Simulation summary

Q: What does HSE06-D3(BJ)//r2SCAN+rVV10 give for the reaction SiH2Cl2 → SiH2Cl* + Cl* (dissociative adsorption) on bare Ge(100) showing the p(2×2) buckled-dimer structure (surface cell area 1.28 nm²) (remark: not checked against measurements)?
A: The adsorption energy before reaction (negative if bound) is -0.60 eV, the reaction energy (from the separated reactants to the product) is -1.53 eV and the reaction energy (from the separated reactants to the product, at the best site found) is -1.72 eV.

Q: What does HSE06-D3(BJ)//r2SCAN+rVV10 give for the reaction Zn(C2H5)2(g) → ZnC2H5* + C2H5* (dissociative adsorption; ZnC2H5 goes to the In rest atom and C2H5 to the In adatom) at an adatom and the nearest rest atom (bare In and bare In) on 2×2 In adatom structure of clean InN(0001) (surface cell area 1.30 nm²) (remark: not checked against measurements; an electron probably moves on adsorption; its electronic state is in doubt; the surface has already gained unpaired spins)?
A: The adsorption energy before reaction (negative if bound) is -1.34 eV.

Task: estimate the RPBE//r2SCAN+rVV10 result for the reaction O-WCl4* + NH3 → O-WCl3(NH2)* + HCl (co-reactant's ligand exchange; following O-H* + WCl5 → O-WCl4* + HCl; the grafted W is bonded to one O and one OH of the surface) on α-cristobalite SiO2(101) with single silanols (one OH per surface Si) at 4.9 per nm² (surface cell area 1.63 nm²) (remark: not checked against measurements).
Answer: adsorption energy before reaction (negative if bound) -1.36 eV, reaction energy (from the separated reactants to the separated products) -0.29 eV, reaction energy (from the separated reactants to the separated products, at the best site found) 0.01 eV, reaction energy (from the separated reactants to the adsorbed products, before desorption) -0.44 eV and desorption energy of the gaseous product 0.15 eV

Task: estimate the RPBE//r2SCAN+rVV10 result for the etch step (*Si)(*SiH)2SiF + H2O2(g) → (*Si)(*SiH)SiF(OH) + *SiH(OH) (H2O2 breaking the Si-Si chain bond) on H/Si(110) at a coverage of one H on every top-layer Si atom (1.25 nm² supercell) (remark: not checked against measurements).
Answer: adsorption energy before reaction (negative if bound) 0.08 eV and reaction energy (from the separated reactants to the product) -3.03 eV

Q: What does RPBE//r2SCAN+rVV10 give for the etch step (*Ge)(*Si)(*SiH)GeH + HF(g) → (*Ge)(*SiH)GeHF + *SiH (HF breaking the Ge-Si back bond) on Si0.5Ge0.5(100)-2×1 with one H saturating the dangling bond of each dimer atom (Ge with H at 1.54 Å, Si at 2.40 and 2.46 Å and Ge at 2.44 Å in the initial state, 2.40 Å bond ruptured, 1.22 nm² per cell) (remark: not checked against measurements; one random arrangement of the alloy)?
A: The adsorption energy before reaction (negative if bound) is 0.04 eV and the reaction energy (from the separated reactants to the product) is 0.52 eV.

Task: estimate the HSE06-D3(BJ)//r2SCAN+rVV10 result for the ligand transfer F* + Al(CH3)3 → CH3* + AlF(CH3)2, which hands CH3 to a top Sc atom (originally bonded to 6 F) on six-coordinated surface site of ScF3(100) (surface unit cell of 1.62 nm²) (remark: not checked against measurements).
Answer: adsorption energy before reaction (negative if bound) -1.80 eV, reaction energy (from the separated reactants to the separated products) 0.50 eV, reaction energy (from the separated reactants to the adsorbed products, before desorption) -1.85 eV and desorption energy of the gaseous product 2.36 eV

Task: estimate the rev-vdW-DF2//r2SCAN+rVV10 result for the reaction B(C2H5)3(g) + H* → B(C2H5)2* + C2H6(g) (exchange with a surface group; the molecule's C atom bonds to the surface group's H atom, and the rest of the molecule stays on the surface) at a surface Al atom on AlN(0001) covered with H (three-quarter H coverage of the outermost atoms, 1.00 nm² cell) (remark: not checked against measurements).
Answer: adsorption energy before reaction (negative if bound) -0.95 eV, reaction energy (from the separated reactants to the separated products) -0.46 eV, reaction energy (from the separated reactants to the adsorbed products, before desorption) -0.63 eV and desorption energy of the gaseous product 0.17 eV

Q: What does ωB97M-V//r2SCAN+rVV10 give for the ligand transfer F* + Al(C2H5)3 → C2H5* + AlF(C2H5)2, which hands C2H5 to a top Al atom (originally bonded to 2 O and 2 F) on fluorinated α-phase Al2O3(0001) with 10.2 F per square nanometre (surface unit cell of 1.37 nm²) (remark: not checked against measurements; the starting site has a lower form)?
A: The adsorption energy before reaction (negative if bound) is -1.52 eV, the reaction energy (from the separated reactants to the separated products) is -0.55 eV, the reaction energy (from the separated reactants to the adsorbed products, before desorption) is -1.78 eV and the desorption energy of the gaseous product is 1.23 eV.

Task: estimate the RPBE//r2SCAN+rVV10 result for the ligand transfer F* + SnCl4 → Cl* + SnFCl3, which hands Cl to a top Li atom (originally bonded to 5 F) on LiF(100) surface (surface unit cell of 1.18 nm²) (remark: not checked against measurements).
Answer: adsorption energy before reaction (negative if bound) 0.41 eV and reaction energy (from the separated reactants to the separated products) 0.75 eV

Task: estimate the HSE06-D3(BJ)//r2SCAN+rVV10 result for the reaction SiH2(NEt2)2 → SiH2(NEt2)* + NEt2* (dissociative adsorption) on bare monoclinic HfO2(-111) (1.31 nm² cell) (remark: not checked against measurements).
Answer: adsorption energy before reaction (negative if bound) -2.13 eV, reaction energy (from the separated reactants to the product) -2.02 eV and reaction energy (from the separated reactants to the product, at the best site found) -2.60 eV

Task: estimate the rev-vdW-DF2//r2SCAN+rVV10 result for the reaction AlMe3 → AlMe2* + Me* (dissociative adsorption) on clean (001) facet of monoclinic WO3 (surface cell area 1.08 nm²) (remark: not checked against measurements; charge probably enters the slab's conduction band, so it's sensitive to the k-mesh and method).
Answer: adsorption energy before reaction (negative if bound) -1.04 eV and reaction energy (from the separated reactants to the product, at the best site found) -1.98 eV

Q: What does rev-vdW-DF2//r2SCAN+rVV10 give for the ligand transfer O* + CF4 → O-CF3* + F*, which hands F to a top Y atom (originally bonded to 5 O) on bare bixbyite Y2O3(111) surface (surface unit cell of 1.94 nm²) (remark: not checked against measurements)?
A: The adsorption energy before reaction (negative if bound) is -0.28 eV.